DFT results

| formula | space group | case | theory | remark | result |
|---|---|---|---|---|---|
| VIrO5 | #15 | neutral Vac_Ir defect, 28 atoms/cell | r2SCAN+D3(BJ) | - | DOS near E_F (about ±0.4 eV) 0.313 states/eV per atom; spin polarization around the Fermi energy -17.35 %; total spin moment per cell 2.912 μ_B; largest atomic spin magnetic moment 0.737 μ_B |
| quaternary Heusler TiFeCoSn | - | neutral Sn_Co defect, 32 atoms/cell | GGA-PBEsol | - | DOS near E_F (about ±0.4 eV) 0.595 states/eV per atom; spin polarization around the Fermi energy 41.71 %; total spin moment per cell 9.002 μ_B; largest atomic spin magnetic moment 1.107 μ_B |
| CrCo3 | #123 | neutral V_Co defect (next to 8 Co and 4 Cr), 32 atoms/cell | GGA-PBEsol | - | DOS near E_F (about ±0.4 eV) 1.379 states/eV per atom; spin polarization around the Fermi energy -20.00 %; total spin moment per cell 24.37 μ_B; largest atomic spin magnetic moment 1.590 μ_B |
| ordered HfS0.75Se0.75Te0.5 | #8 | As_Se defect (site 2 of 3), site fraction 1/6 | OFR2 | - | DOS near E_F (about ±0.4 eV) 0.170 states/eV per atom |
| SrIrCuZn | #160 | neutral Ir_Zn defect, 32 atoms/cell | HSE | - | DOS near E_F (about ±0.4 eV) 0.362 states/eV per atom |
| TiNbV4 | F-43m | neutral V-on-Nb antisite, 24-atom cell | HSE | - | DOS near E_F (about ±0.4 eV) 1.378 states/eV per atom |
| Ta6Nb5 | C2/m | - | rev-vdW-DF2 | - | DOS near E_F (about ±0.4 eV) 1.354 states/eV per atom |
| SrPd6In6 | #12 | - | GGA-PBEsol | - | DOS near E_F (about ±0.4 eV) 0.477 states/eV per atom |
| La6AsP2Te3 | #2 | - | GGA-PBEsol | - | DOS near E_F (about ±0.4 eV) 0.414 states/eV per atom |
| Mg3Au2In4 | #12 | - | MS1 | - | DOS near E_F (about ±0.4 eV) 0.310 states/eV per atom |
| BaAg4As2 | #136 | Se_As defect, site fraction 1/8 | GGA-PBEsol | - | DOS near E_F (about ±0.4 eV) 0.249 states/eV per atom |
| Sc3CoAl3Sn2 | #157 | In_Al defect, site fraction 1/9 | r2SCAN+SOC | - | DOS near E_F (about ±0.4 eV) 0.422 states/eV per atom |
| CoPt3 | #139 | Fe_Co defect, site fraction 1/8 | vdW-DF2 | - | DOS near E_F (about ±0.4 eV) 1.299 states/eV per atom; spin polarization around the Fermi energy -22.65 %; total spin moment per cell 21.08 μ_B; largest atomic spin magnetic moment 2.880 μ_B |
| WPt5 | #65 | neutral V_Pt defect (site 1 of 3), 36 atoms/cell | r²SCAN | - | DOS near E_F (about ±0.4 eV) 0.784 states/eV per atom |
| CaCu2Sb2O4Se2 | C2/m | - | HSE06+D3(BJ) | - | DOS near E_F (about ±0.4 eV) 0.250 states/eV per atom |
| Hf9Re4O3 | #194 | neutral N_i defect, 32 atoms/cell | r²SCAN | doubtful: a label or description may not fit the structure that was computed | DOS near E_F (about ±0.4 eV) 0.551 states/eV per atom |